Task: estimate the HSE06 result for behierite (TaBO$_4$).
Answer: lattice thermal conductivity along a at 300 K by the Boltzmann equation in HSE06 44.81 W/(m K), lattice thermal conductivity along b at 300 K by the Boltzmann equation in HSE06 44.81 W/(m K), lattice thermal conductivity along c at 300 K by the Boltzmann equation in HSE06 55.76 W/(m K), free path beyond which half of the heat is carried at 300 K by the Boltzmann equation in HSE06 198.2 nm, mean lattice thermal conductivity with one isotope of each element at 300 K by the Boltzmann equation in HSE06 48.64 W/(m K) and share of the heat-carrying phonons' scattering that is by four-phonon collisions at 300 K by the Boltzmann equation in HSE06 2.4 %

Task: estimate the r2SCAN with the coupling to phonons result for Sc$_4$AsSe$_3$ (space group Pm$\bar{3}$m).
Answer: Sommerfeld coefficient γ in r2SCAN 14.69 mJ/(mol K²)

Q: What does r2SCAN give for PtAs (space group Cmc2$_1$) (non-spin-polarized)?
A: The density is 12.61 g/cm³, the cohesive energy is 4.52 eV/atom and the states at Fermi level is 0.366 per eV per atom.

Task: estimate the r2SCAN result for a CoAl$_6$(111) slab (space group Cmcm) (non-spin-polarized).
Answer: work function 4.2 eV

Q: What does r2SCAN give for CaNi$_2$Si$_2$ (space group I4/mmm)?
A: The density is 4.70 g/cm³, the energy above competing phases is -40 meV/atom, the cohesive energy is 4.79 eV/atom and the states at Fermi level is 0.54 per eV per atom.

Q: What does G0W0 with spin-orbit coupling give for bixbyite In$_2$O$_3$ (space group Ia$\bar{3}$)?
A: The calculated band gap is 2.9 eV.
When it is measured, the band gap is 2.8 eV (indirect).

Q: What does r2SCAN+rVV10 give for La$_4$GeP$_2$ (space group Cmcm)?
A: The energy of formation is -1.3 eV/atom.

Task: estimate the r2SCAN+rVV10 result for SrHfO3 (space group Pnma).
Answer: largest acousto-optic figure of merit for longitudinal sound 0.51 10⁻¹⁵ s³/kg, largest Brillouin figure n⁷p²/ρv 39.6 10⁻⁹ m² s/kg, change of the mean refractive index with pressure 0.53 10⁻³ per GPa and largest stress-optic coefficient 4.83 per TPa

Task: estimate the r2SCAN result for La$_3$AlC$_3$ (space group Pnma).
Answer: energy of formation -0.2 eV/atom

Q: What does isotropic Eliashberg theory in r2SCAN give for Mn5Si3-type Y$_5$Si$_3$?
A: The superconducting temperature by isotropic Eliashberg theory in r2SCAN, with any correction for spin-orbit coupling is 0.0 K.

Task: estimate the Meep, on r2SCAN result for Li6UPd12 (space group R-3).
Answer: wire-grid extinction ratio at 248 nm 20.2 dB and wire-grid transmittance at 248 nm 46 %

Q: What does HSE06 give for Ca3CdTe4 (space group P-43m)?
A: The calculated band gap is 2.8 eV.

Q: What does r2SCAN give for BaWN3 (space group C2/m)?
A: The volume is 17 Å³/atom.

Task: estimate the r2SCAN result for LaNiCuSn$_2$ (space group P4/nmm).
Answer: density 7.96 g/cm³, energy above competing phases -6 meV/atom, cohesive energy 4.36 eV/atom and states at Fermi level 0.42 per eV per atom

Q: What does r2SCAN, of the electrons alone, at long wavelengths give for Sr$_2$BeSi$_2$O$_7$ (space group P$\bar{4}$2$_1$m)?
A: The birefringence is 0.024 and the refractive index is 1.679.

Q: What does PBEsol, with HSE06's band energies give for BaCdPF (space group P4/nmm)?
A: The acoustic phonons' share of the electrons' resistance, to the nearest 5% is 5 %, the momentum relaxation time of electrons is 16 fs, the electron mobility from full matrix elements, along the best axis is 130 cm²/(V s), the size of the Seebeck coefficient with 10¹⁸ electrons per cm³, by that model is 330 μV/K, the electrons' density-of-states mass on HSE06's bands is 0.38 mₑ and the electron mobility in the basal plane, where the crystal is tetragonal, trigonal or hexagonal is 130 cm²/(V s).

Task: estimate the strained cells' stresses (r2SCAN) result for KCaBiCl$_6$ (space group P$\bar{3}$1c).
Answer: longitudinal modulus, as AMSET was given it 23 GPa

Task: estimate the r2SCAN result for a SrLa$_4$Si$_3$O$_{13}$(10$\bar{1}$2) slab (space group P6$_3$).
Answer: surface energy 1.1 J/m2

Q: What does r2SCAN+U give for Mn$_3$TeO$_6$ (space group R$\bar{3}$)?
A: The net moment is 0.0 μB/atom.

Q: What does r2SCAN give for a Th$_6$MnHg$_2$(10$\bar{1}$0) slab (space group P$\bar{6}$2m)?
A: The surface energy is 1.0 J/m2.

Task: estimate the r2SCAN result for an Ag$_2$CdSiS$_4$(001) slab (space group I$\bar{4}$2m).
Answer: ionization energy 5.2 eV

Task: estimate the r2SCAN, from the optical spectrum result for Hf$_2$CuAl$_3$ (space group R$\bar{3}$m).
Answer: plasma energy of the free electrons 3.78 eV

Q: What does PBEsol give for grossite (CaAl$_4$O$_7$) (temperature: 300)?
A: The lattice thermal conductivity along c at 300 K by the Boltzmann equation in PBEsol is 7.07 W/(m K).

Q: What does r2SCAN give for CaGe$_2$O$_3$ (space group Pnma)?
A: The energy of formation is -1.8 eV/atom.

Q: What does r2SCAN, Reuss's bound at 300 K give for CaThNb2O8 (space group C2)?
A: The Reuss bulk modulus at 300 K by r2SCAN is 108.8 GPa.

Q: What does r2SCAN+rVV10, with independent particles give for BaCaBi (space group I4/mmm)?
A: The film's extinction coefficient k at 365 nm is 2.23 and the film's refractive index n at 365 nm is 2.67.

Task: estimate the HSE06 result for Ga$_4$Sb$_2$S$_9$ (space group P$\bar{3}$c1).
Answer: calculated band gap 0.9 eV

Task: estimate the r2SCAN+rVV10 result for Ca$_3$YSe$_4$ (space group Cmmm).
Answer: energy of formation -2.3 eV/atom

Task: estimate the r2SCAN result for Hg$_2$ZnS$_3$ (space group Cmc2$_1$).
Answer: lattice thermal conductivity along a at 300 K by the Boltzmann equation in r2SCAN 0.66 W/(m K), lattice thermal conductivity along b at 300 K by the Boltzmann equation in r2SCAN 0.70 W/(m K), lattice thermal conductivity along c at 300 K by the Boltzmann equation in r2SCAN 0.99 W/(m K), free path beyond which half of the heat is carried at 300 K by the Boltzmann equation in r2SCAN 31.5 nm, mean lattice thermal conductivity with one isotope of each element at 300 K by the Boltzmann equation in r2SCAN 0.79 W/(m K) and share of the heat-carrying phonons' scattering that is by four-phonon collisions at 300 K by the Boltzmann equation in r2SCAN 33.0 %

Q: What does r2SCAN+rVV10 give for K$_2$PdP$_2$ (space group Cmcm)?
A: The net moment is 0.0 μB/atom.

Task: estimate the r2SCAN result for Co7Pt (space group Fm-3m).
Answer: density 10.90 g/cm³, energy above competing phases 49 meV/atom, cohesive energy 4.85 eV/atom and states at Fermi level 0.81 per eV per atom

Q: What does G0W0@PBEsol give for NiRu3 (space group P63/mmc) (start: PBEsol)?
A: The lifetime of electrons at 2 eV by G0W0 from PBEsol is 3.7 fs, the inelastic mean free path of electrons at 2 eV by G0W0 from PBEsol is 1.98 nm, the lifetime of holes at 2 eV by G0W0 from PBEsol is 5.0 fs, the inelastic mean free path of holes at 2 eV by G0W0 from PBEsol is 1.3 nm and the inelastic mean free path of electrons at 5 eV by G0W0 from PBEsol is 1.7 nm.